Simulation summary

interface between Si4O5N2 and Si(001), Si dangling bond (backed by three Si, a model of the Pb1 centre) with Sb in place of the Si near the interface, distance from interface 2 into the Si: 1.1 Å; HSE06 (remark: one site in one model; this method missed its lab check); isotropic Sb-121 hyperfine coupling constant of the atom with the largest spin density, charge state +1 -78.9 MHz